{"formula": "Hf3NbC4", "sg": "Cmmm", "case": "neutral C interstitial, 32-atom cell, from the pure elements", "xc": "DFT-HSE06", "remark": "doubtful: it includes the strain energy of another functional's geometry", "defect formation energy [eV]": 4.48}
{"formula": "Ga4BP4Sb", "sg": "R3m", "xc": "DFT-PBEsol", "density of states within about 0.2 eV of the Fermi level [states/eV per atom]": 0.122}
{"formula": "ZnK4AsP", "sg": "No. 160", "xc": "HSE03", "remark": "doubtful: it includes the strain energy of another functional's geometry", "energy of mixing from K4ZnP2 and K4ZnAs2 in the R-3m structure [meV/atom]": 0.916}
{"formula": "CaTiF6", "sg": "C2/m", "case": "Y substituting for Ca, 1 in 4", "xc": "r2SCAN+rVV10", "net spin moment of the cell [μB]": 1, "largest spin moment on one atom [μB]": 0.320}
{"formula": "Sc6As5Te", "sg": "No. 12", "case": "Y_Sc (site 2 of 2), 1 of 18 replaced", "xc": "DFT-PBEsol", "substitution energy [eV]": -0.22}
{"formula": "cobalt phosphosulfide(100)", "sg": "No. 29", "case": "10.7 Å slab", "xc": "DFT-PBEsol", "calculated smallest direct gap [eV]": 0.235}
{"formula": "SiGe", "sg": "P-6m2", "case": "As substituting for Ge (site 1 of 3), 1 in 24", "xc": "optB88-vdW", "remark": "doubtful: it includes the strain energy of another functional's geometry", "substitution energy [eV]": 0.39}
{"formula": "GaSnInF6", "sg": "No. 143", "case": "Pb_In, x_Pb = 16.7%", "xc": "rVV10", "lattice constant a [Å]": 5.811, "lattice constant c [Å]": 4.894, "mean distance from the doped site to its 6 nearest neighbours [Å]": 2.588, "change in volume per atom [%]": -2.047}
{"formula": "Pd2Te2SeS", "case": "Br_Se in a sheet, 1 of 4 replaced", "xc": "HISS", "density of states within about 0.4 eV of the Fermi level [states/eV per atom]": 0.281}
{"formula": "α-cesium perrhenate(001)", "sg": "No. 141", "case": "11.0 Å slab", "xc": "DFT (LDA)", "surface energy [J/m²]": 0.23}
{"formula": "Sn2Ti3Zr3Si", "sg": "No. 189", "xc": "DFT-HSE06", "elastic constant C33 [GPa]": 151.0, "elastic constant C44 [GPa]": 99.58, "Poisson's ratio (Hill average)": 0.253}
{"formula": "H2CuSe2O6", "sg": "No. 14", "case": "Al_Cu, 1 of 4 replaced", "xc": "vdW-DF-cx", "remark": "not the ground state", "net spin moment of the cell [μB]": 2, "largest spin moment on one atom [μB]": 0.454}
{"formula": "Sr2Ba4O5N", "sg": "No. 1", "case": "middle dopant pair", "xc": "DFT-PBEsol", "calculated widest gap near the Fermi level [eV]": 0.929, "calculated gap between filled and empty levels [eV]": 0.000}
{"formula": "cesium iodate(100)", "sg": "No. 31", "case": "13.1 Å slab", "xc": "HSE12s", "electron affinity [eV]": 2.12}
{"formula": "Sc5PdNi4", "sg": "P4/mmm", "case": "neutral Ni vacancy (site 2 of 2), 40-atom cell, from the pure elements", "xc": "r2SCAN+rVV10", "remark": "doubtful: it includes the strain energy of another functional's geometry", "defect formation energy [eV]": 1.44}
{"formula": "Sn2Ge11Si3", "sg": "Pm", "xc": "DFT-PBEsol", "energy of formation [eV per atom]": 0.05}
{"formula": "UNa4O5", "sg": "No. 87", "xc": "MACE-MPA-0 (machine-learned potential)", "energy of formation [eV per atom]": -2.47, "expt.": "formation enthalpy = -2457 kJ/mol (298.15 K)"}
{"formula": "In3Pd2Sc3", "sg": "No. 189", "xc": "HISS", "density of states within about 0.4 eV of the Fermi level [states/eV per atom]": 0.440}
{"formula": "scandium niobate(110)", "sg": "No. 12", "case": "11.1 Å slab", "xc": "DFT (LDA)", "remark": "doubtful: it includes the strain energy of another functional's geometry", "surface energy [J/m²]": 0.88}
{"formula": "Co7Ti4Ge6", "sg": "No. 229", "xc": "r2SCAN+SOC", "density of states within about 0.4 eV of the Fermi level [states/eV per atom]": 0.740}
{"formula": "CoIr2(100)", "sg": "No. 12", "case": "18.6 Å slab", "xc": "DFT-r2SCAN", "net moment [μB per atom]": 0.91}
{"formula": "Al5P4Sb", "sg": "I-4", "case": "neutral P interstitial, 40-atom cell, from the pure elements", "xc": "r2SCAN+rVV10", "remark": "doubtful: it includes the strain energy of another functional's geometry", "defect formation energy [eV]": 3.03}
{"formula": "IrPdCo2Si2", "sg": "P4mm", "xc": "HSE12", "remark": "doubtful: it relaxed to a cell whose proportions differ from the given one's by over 8%", "calculated band gap [eV]": 0.00}
{"formula": "Ga6Te3SeS2", "sg": "No. 8", "case": "two-dimensional (2D) nanosheet, 1-layer-thick film", "xc": "HSE06+D3(BJ)", "remark": "doubtful", "ionization potential [eV]": 5.69}
{"formula": "GaAlSr6O2", "sg": "No. 225", "xc": "DFT-PBEsol", "density of states within about 0.4 eV of the Fermi level [states/eV per atom]": 0.705, "shear modulus (Hill average) [GPa]": 22.09, "Young's modulus (Hill average) [GPa]": 56.53, "highest zone-centre vibration of the computed cell [cm⁻¹]": 305.4, "Poisson's ratio (Hill average)": 0.280, "longitudinal speed of sound in a polycrystal [km/s]": 4.186}
{"formula": "Zr3HfO", "sg": "No. 166", "xc": "HSE12", "density of states within about 0.4 eV of the Fermi level [states/eV per atom]": 0.509}
{"formula": "HfZnN2(110)", "sg": "No. 122", "case": "9.9 Å slab", "xc": "DFT-PBEsol", "surface energy [J/m²]": 1.77}
{"formula": "HfZrSn", "sg": "P4/nmm", "case": "(100) surface, 8.2 Å film", "xc": "DFT-r2SCAN", "mean distance to the nearest neighbour [Å]": 2.944, "distance between the film's outermost nuclei [Å]": 6.586, "shortest distance between two atoms [Å]": 2.885}
{"formula": "CsRbTeSe", "sg": "P3m1", "xc": "DFT-r2SCAN", "calculated widest gap near the Fermi level [eV]": 0.825, "calculated gap between filled and empty levels [eV]": 0.825}
{"formula": "Sn3ZnMg4(110)", "sg": "No. 123", "case": "4.5 Å slab", "xc": "DFT-HSE06", "calculated band gap [eV]": 0.00}
{"formula": "Cs3H2F", "sg": "No. 139", "xc": "DFT-PBEsol", "static permittivity": 10.3}
{"formula": "HfMn4Ga", "sg": "F-43m", "case": "Li substituting for Ga, 1 in 4", "xc": "DFT-PBEsol", "density of states within about 0.4 eV of the Fermi level [states/eV per atom]": 1.257, "spin polarisation near the Fermi level [%]": 1.84, "net spin moment of the cell [μB]": 0.427, "largest spin moment on one atom [μB]": 0.227}